We ran HSE06 (relaxed in HSE06) on the F_O defect in amorphous InGaZnO4 (at an O site originally bonded to In at 2.06 Å, Zn at 2.16 Å, In at 2.21 Å, In at 2.24 Å, Fermi level at the conduction band minimum, against ½F2 and ½O2) (remark: a learned potential made the glass; not checked against measurements; one site in one model) and found that its formation energy in charge state +1 is -0.90 eV. When hydroxylated α-Al2O3(0001) with 15.3 × 10¹⁴ bridging OH cm⁻² and 1.5 × 10¹⁴ adsorbed HCl cm⁻² (lateral cell area of 1.37 nm²) is calculated with r2SCAN+rVV10 (remark: from a provisional projection), the ⟨ICOHP⟩ of H–O bonds, added H bound to 1 O is -6.67 eV and the mean H-O bond order (ICOBI) for added H bonded to 1 O is 0.53. We ran GGA-PBEsol on the Σ3 (55-7)/(-1-13)[1-10] asymmetric tilt grain boundary in rock-salt TiN (remark: not checked against measurements) and found that its interfacial work of separation is 3.48 J m-2. When the gas-phase reaction TiCp2(NH2)2 → TiCp2(NH2) + NH2 is calculated with r2SCAN-D4//PBE0-D3(BJ) (remark: not checked against measurements), the bond dissociation energy at 298 K (as an enthalpy) is 226.9 kJ/mol. When Si-Si scission by F⁻(aq) (Si model cluster: Si(OH)3-SiH3) (associative pathway, 3 additional explicit waters, etchant concentration 1 mol/L) is calculated with DLPNO-CCSD(T)/CBS//B3LYP-D4 plus ωB97M-V/SMD solvation (remark: this method missed its lab check), the Gibbs energy ΔG of the post-reactive complex relative to the reactants at infinite separation (25 °C) is -84.9 kJ/mol. When interstitial O in an amorphous Al2O3 stack with Mo(110) electrodes on both sides and 6.2 extra O per nm² (3.3 Å into the electrode, measured from interface 1, 8.9×10¹³/cm²) is calculated with LAK (remark: one site in one model; not checked against measurements), the E^f at EF of the metal electrode, vs. O2 molecules is -1.03 eV. We ran r2SCAN ΔSCF on HSE06 geometries on the mean line of the regular Al atoms inside the amorphous Al2O3 in a stack of all-amorphous Al2O3-on-In3GaZn2O8 stack (remark: one small model of the interface) and found that its binding energy (BE) of aluminum 2p electrons referred to the top of the valence band of amorphous In3GaZn2O8, calibrated using one measured line is 73.00 eV. We ran r2SCAN+rVV10 on the reaction Si-O + H2O → Si-OH + H-O of one molecule with one Si-O bond in P-doped amorphous SiO2 (PSG) with eight Si atoms for every P atom (simulation cell Si32P4O74) (site selected as typical, Si–O distance 1.6 Å, first shell of 4 O for the attacked Si and 2 Si for the leaving O, Si–O–Si = 161°) (remark: not checked against measurements; the glass is a bond-switching model) and found that its initial-state energy (molecule next to the bond) referenced to the free gas and the bare glass is -0.42 eV. When CH3 adsorbed on Si-terminated ZrSi2(021) (axes c < a < b) is calculated with detailed balance with unit sticking on rev-vdW-DF2 (remark: this method missed its lab check on binding energies), the log10 k_des (s⁻¹) at 200 °C is -12.3, the log10 k_des (s⁻¹) at 300 °C is -7.3 and the log10 k_des (s⁻¹) at 400 °C is -3.8. When an ordered monolayer of the thiol C11H24OS (R-SH → RS* + H*, R = 11-hydroxyundecyl, H* on a surface anion) on bare (101)-oriented anatase TiO2 substrate (grafting density 2.58 molecules/nm², 1 per simulation cell) is calculated with rev-vdW-DF2 (remark: not checked against measurements; protons moved, so the layer isn't quite the equation's product), the reaction energy per molecule relative to the uncoated surface and gas-phase molecules (negative = favorable) is -1.73 eV and the grafting energy per unit area from the vapour onto the ungrafted surface (negative = favourable) is -4.5 eV/nm². When the decomposition of chemisorbed or physisorbed SiCl2I2 to surface-bound SiCl2I and I on Co/Si-terminated CoSi(100) is calculated with r2SCAN+rVV10//rev-vdW-DF2 (remark: not checked against measurements; an adsorbed state has a lower form, perhaps behind a barrier; the slab's lower magnetic state isn't used), the ΔE_rxn (species adsorbed separately) is -1.55 eV. We ran HISS on a Rh substitutional on Hf (Rh_Hf) in monoclinic hafnia (space group P2_1/c, monoclinic) (spin state with total moment 1 μB for defect charge -2 and 0 μB for defect charge -3, metastable form of the defect at charge -2) (remark: the host also self-traps holes; such values missed their lab check) and found that its PL FWHM (0 K, hole capture, initial charge -3) is 0.50 eV. When B-B bond scission in adsorbed B2 to give 2 B* on Mo(321) is calculated with rev-vdW-DF2, the dTS(B–B) of the breaking bond is 3.93 Å, the absolute value of the transition-state imaginary frequency, frozen slab is 177 cm⁻¹, the net adsorbate charge at the transition state from Bader analysis is -1.41 e and the zero-point energy correction to the forward activation energy is -0.04 eV. We ran ωB97M-V//r2SCAN+rVV10 on the reaction N-H* + Hf(OiPr)4 → N-Hf(OiPr)3* + iPrOH (Hf(OiPr)4 = tetraisopropoxohafnium) at a full inhibitor layer of acetylacetone (enol) (bound by Hacac + NH2* → C5H7O2* + NH3; 3.4 per nm²) on amorphous Si3N4 film surface with NH2 and NH site densities of 4.3 and 4.3 nm⁻², respectively (lateral cell area: 1.16 nm²) (remark: not checked against measurements; from a constrained structure, not a true saddle; its edge-sharing tetrahedra may be unusually reactive; one patch of a glass that a learned potential made; the slab has a lower form) and found that its TS energy relative to separated reactants is 3.88 eV and its shift of the transition-state energy by the inhibitor, inhibited less uninhibited surface, each at its best site is 5.10 eV. We ran GGA-PBEsol on AlN (wurtzite), B content 16.7% of cation sites ((0001) film, +1% epitaxial strain, one Al40B8N48 SQS supercell) (remark: the same calculation in r2SCAN+rVV10 missed its lab check) and found that its εxx^∞ (x ⊥ c) is 4.73 and its extraordinary component of the high-frequency dielectric tensor, E ∥ c is 4.90. We ran detailed balance with unit sticking on optB88-vdW//rev-vdW-DF2 on cyclo[C(CH2CH3)(SiCl3)CHCHCHCH] adsorbed on Ni/Si-terminated NiSi(010) (axes b < a < c) (remark: the same calculation in rev-vdW-DF2 missed its lab check on binding energies) and found that its log10 k_des (s⁻¹) at 200 °C is -2.0, its log10 k_des (s⁻¹) at 300 °C is 1.8 and its log10 k_des (s⁻¹) at 400 °C is 4.5.